Computed values

transition-state theory on r2SCAN+rVV10 run on a-SiO2 with a surface OH coverage of 4.1 per nm², H2 adsorbed on a full inhibitor layer of bis(dimethylamino)dimethylsilane (bound by SiMe2(NMe2)2 + H* → SiC4H12N* + C2H7N; 2.1 per nm²), A = 1.45 nm², P = 10 Pa (remark: this method missed its lab check on layers' densities and losses; one patch of a glass that a learned potential made; the slab has a lower form) finished: log10(θ) at adsorption-desorption equilibrium for the intact molecule, 250 °C, reactions ignored = -8.6